Computed values

Bi4O4IBr3 (Pm) by DFT (LDA) (remark: doubtful: it includes the strain energy of another functional's geometry) => formation energy referenced to the Pnma phases of BiOBr and BiOI 6.225 meV per atom
MgHgZnTe3 (P3m1), (11-20) surface, 6.7 Å film by DFT-PBE => theoretical energy band gap 1.7 eV
SnGeBi4Te8 (P-1, No. 2), antimony at the tellurium position (Sb_Te) (site 2 of 4), sublattice concentration 1/16 by rVV10 => substitution energy E_sub 0.7 eV
YScAlN3 (P3m1), (11-20) surface, 9.5 Å film by DFT-PBE => CBM depth below vacuum 2.0 eV
In4CdZnO8 (F-43m, No. 216) by DFT-r2SCAN (remark: doubtful) => hole effective mass m_h* harmonically averaged over directions 2.838 m0
ordered Ga0.5Al0.5N(11-20) slab (R3m, No. 160), 9.4 Å thick layer by HSEsol => E_vac − E_VBM 6.5 eV
VSc3KP4 (P-43m, No. 215), neutral vacant potassium site (Va_K), simulation box of 36 atoms by DFT (LDA) => average outward displacement of the defect's nearest neighbors -0.127 Å, largest host-atom relaxation distance 0.134 Å
Mo3WS4Te4 (P3m1, No. 156), neutral tungsten-on-molybdenum antisite (W_Mo) (site 2 of 3), simulation box of 36 atoms by DFT-HSE06 => theoretical gap between the highest occupied and lowest unoccupied levels 0.049 eV
Nb2CN (R-3m, No. 166) by r²SCAN+SOC => average DOS within approximately ±0.4 eV of the Fermi level 0.303 states/eV per atom
ZrK2O3 (Pnma, No. 62), neutral vacant oxygen site (Vac_O) (next to 2 Zr), 24-atom supercell, referenced to the pure elements by DFT-PBEsol => defect formation energy 6.2 eV
Cs3P2Br9 (P-3m1) by PBEsol+D3(BJ) => theoretical energy band gap 1.7 eV
SnF2(111) slab (Fm-3m, No. 225), 10.0 Å thick layer by HSE06@PBE => E_vac − E_VBM 6.5 eV